Calculated properties

Q: What does DFT-r2SCAN give for an O atom (bonded to 1 In, 1 Ga and 1 Zn; 3.45 Å from the defect) at interstitial H (charge -1; as a hydroxyl; nearest metals Ga at 2.5 Å, Ga at 2.5 Å, Ga at 2.8 Å, Ga at 2.9 Å and In at 3.0 Å) in InGaZnO4 with an amorphous structure (remark: such values missed their lab check; a learned potential made the glass; metals trap two of the electrons, and in HSE06 such forms are almost never as stable as charge +1; includes a lasting rearrangement of the glass)?
A: The ¹⁷O QCC (C_Q) is 5.20 MHz and the asymmetry parameter η of the electric field gradient tensor is 0.23.